Mo2O3 (space group P21/m) by r²SCAN → volume 10.8 Å³/atom